diamond (C), substitutional hafnium, charge -1, spin 1/2, about D2d symmetry, nucleus: C with 4 C at 1.54 to 1.55 Å, 4.37 Å from the atom with the most spin, mean of 8 alike
functional: DD-PBE0 on HSE06 geometries
isotropic ¹³C hyperfine coupling constant: 8.79 MHz
dipolar part of the ¹³C hyperfine interaction, (A∥ − A_iso)/2: 0.44 MHz
∫(ρ↑ − ρ↓) dV over the atom's Voronoi cell: 0.005 electrons

4H-SiC, titanium-chlorine pair (Ti(Si)–Cl(C)), 4H polytype, charge 0, spin 1/2, on the quasi-cubic site of C and the quasi-cubic site of Si, about Cs symmetry, nucleus: C with 3 Si at 1.83 to 1.84 Å and 1 Ti at 2.03 Å, 2.03 Å from the atom with the most spin, mean of 2 alike
functional: PBEsol on HSE06 geometries
remark: the ground state is unsure
isotropic ¹³C hyperfine coupling constant: -6.62 MHz
dipolar part of the ¹³C hyperfine interaction, (A∥ − A_iso)/2: 2.68 MHz
∫(ρ↑ − ρ↓) dV over the atom's Voronoi cell: 0.031 electrons